Simulation summary

compound & case & functional & remark & result \\
\hline
SiO2(101) (α-cristobalite, single SiOH: 4.9 nm⁻²) & Cl atom (in Cl2H2NV; bonded to V; one of 2 alike) of the adsorbed product of the step O-VCl3* + NH3 → O-VCl2(NH2)* + HCl (earlier: VCl4 binds at O-H and loses Cl as HCl), adsorbate coverage of 0.61 per nm² & PBEsol ΔSCF on r2SCAN+rVV10 geometries & not checked against measurements; the product may have lower forms & Cl 2p3/2 binding energy shift relative to Cl bonded to H in gas-phase HCl -2.50 eV \\
hydroxylated hexagonal (wurtzite) ZnO(10-10) with terminal OH at 3.0, bridging OH at 3.0 and H2O at 3.0 per nm² & Cl atom (in BCl2; bonded to B; accepting an H bond from O; one of 2 alike) of the adsorbed product of the step O-H* + BCl3 → O-BCl2* + HCl, adsorbate coverage of 0.75 per nm² & PBEsol ΔSCF on r2SCAN+rVV10 geometries & not checked against measurements; the product may have lower forms & Cl 2p3/2 binding energy shift relative to Cl bonded to B in gas-phase BCl3 -3.21 eV \\